Q: What does GGA-PBEsol give for Sr<sub>6</sub>SnO<sub>8</sub> (strontium tin oxide) (#225)?
A: The second-order elastic constant C<sub>44</sub> is 50.02 GPa, the ν<sub>H</sub> is 0.251, the longitudinal acoustic velocity (polycrystalline average) is 5.738 km/s, the transverse wave speed c<sub>T</sub> in a polycrystalline solid is 3.307 km/s and the θ<sub>D</sub> from elastic constants is 423.8 K.

Q: What does MACE-MPA-0 (machine-learned potential) give for the V-Cu compound VCu<sub>3</sub> (#59) (remark: without LO-TO splitting)?
A: The highest phonon wavenumber at q = 0 (without LO–TO splitting) is 230 cm^-1.

Task: estimate the PET-MAD-S 1.6 (machine-learned potential) result for PbCdSe<sub>2</sub> (lead cadmium selenide) (#12).
Answer: volume 26.1 Å³ per atom

Q: What does MACE-MPA-0 (machine-learned potential) give for V4C2AsSe (P-6m2) (remark: without LO-TO splitting)?
A: The highest phonon wavenumber at q = 0 (without LO–TO splitting) is 457 cm^-1.

Q: What does r2SCAN meta-GGA give for RbIrS2 (P-3m1)?
A: The volume is 21.5 Å³ per atom.

Task: estimate the mBEEF result for Cd<sub>2</sub>Hg<sub>2</sub>Te<sub>3</sub>S (#1) (-3% uniaxial strain along [001]).
Answer: volume 32.4 Å³ per atom

Task: estimate the MACE-MPA-0 (machine-learned potential) result for TaSi<sub>3</sub>C<sub>4</sub> (#38).
Answer: heat of formation 0.00 eV/atom

Q: What does rMS-RPBEl give for Ga5AlN4P2 (R3)?
A: The computed bandgap energy is 0.52 eV.

Task: estimate the MACE-MPA-0 (machine-learned potential) result for Mg2SnSe4 (Fd-3m).
Answer: longitudinal acoustic velocity (polycrystalline average) 4.124 km/s, transverse wave speed c<sub>T</sub> in a polycrystalline solid 2.114 km/s and θ<sub>D</sub> from elastic constants 239.3 K

Q: What does N12 give for Hg<sub>4</sub>Zn<sub>3</sub>Te<sub>7</sub> (mercury zinc telluride) (#160) (R3m order with 14% unlike pairs)?
A: The computed bandgap energy is 0.00 eV.

Task: estimate the SevenNet-l3i5 (machine-learned potential) result for ScPd<sub>6</sub>Sb (scandium palladium antimonide) (#123) (+2.4% biaxial strain in the (100) plane).
Answer: volume 16.9 Å³ per atom

Q: What does PBEsol+D3(BJ) give for KTlHg<sub>2</sub>Sb<sub>2</sub> (potassium thallium mercury antimonide) (#164) (remark: doubtful: it includes the strain energy of another functional's geometry)?
A: The heat of formation is -0.12 eV/atom.